{"compound": "trigonal CdGeSe", "space_group": "P3m1, #156", "method": "rev-vdW-DF2", "formation energy from the elements [eV per atom]": -0.1}
{"compound": "cubic Nb₄Mn₄Ru₄Al₃Ga", "space_group": "P4̄3m, #215", "method": "revTPSS", "magnetization M [μB per atom]": 0.2}